First-principles data

crystal & space group & theory & enthalpy of formation [eV/atom] \\
\hline
LiCuMnSe2 & Fdd2, orthorhombic & r²SCAN & -0.8 \\
ScRhS3 & C2/m, monoclinic & r²SCAN & -1.3 \\
Ra2ZrTiO6 & Amm2, orthorhombic & r2SCANh & -3.4 \\
FeReF7 & Cm, monoclinic & r2SCAN+U & -2.4 \\
Na2GeRuO6 & C2/c & r²SCAN & -1.5 \\
TlAgOF2 & Cmcm, orthorhombic & r²SCAN & -1.3 \\
beta-HgCrO4 & - & r²SCAN & -1.3 \\
Rb2MoS3 & Cmcm, orthorhombic & r2SCAN+rVV10 & -1.1 \\